A defect pair of a substitutional titanium impurity at the indium site and a substitutional nitrogen impurity at the oxygen site in bixbyite In2O3 (charge +3, spin 1/2, on the In site with 6 O at a mean 2.19 Å, about C1 symmetry, nucleus: In with 5 O at 2.12 to 2.17 Å and 1 N at 2.52 Å, 2.52 Å from the atom with the most spin) was studied in HSE06 (remark: the isotropic part lacks core polarization), where its ¹¹⁵In isotropic hyperfine constant equals -22.3 MHz and its axial hyperfine parameter b for indium-115 (with A∥ = a + 2b) equals 7.56 MHz.